crystal  space group  functional  result
BaMg2IrGe  P4/mmm  DFT-r2SCAN  450 nm reflectance 42 %; 550 nm reflectance 42 %; 633 nm reflectance 41 %; 650 nm reflectance 41 %
CoTeSe  P3m1  r2SCAN+rVV10  L* value 78; a* -2; b* value 2; C* 3
BiCuCr2O8  I-4m2  r2SCAN+U  Bi-site V_zz 12.2 ×10²¹ V/m²; asymmetry parameter of the electric field gradient at Bi 0.00; Bi quadrupolar coupling constant C_Q (absolute value) 124 MHz; highest Bi NQR frequency 20.7 MHz; Cu-site V_zz -0.33 ×10²¹ V/m²; asymmetry parameter of the electric field gradient at Cu 0.00
Ca3Au  P21/m  DFT-r2SCAN  average volume of calcium atoms by Bader partitioning 26.4 Å³; average volume of gold atoms by Bader partitioning 56.0 Å³
Ra6EuCl2F12  P-6  DFT-r2SCAN  average volume per atom 20.6 Å3/atom
BaB2Se4  Cccm  r2SCAN+rVV10  pressure derivative of the band gap -59.0 meV/GPa; calculated dE_g/d ln V 2.20 eV; calculated rate of change of the minimum vertical gap with the natural logarithm of volume 1.97 eV; bulk modulus of elasticity 37.3 GPa
CrFe2Pt  I-4m2  DFT-r2SCAN  E_form -0.16 eV per atom
Y2CoIrAl  Imm2  DFT-r2SCAN  local magnetic moment on Y -0.06 μB; local magnetic moment on Co 1.22 μB; local magnetic moment on Ir 0.11 μB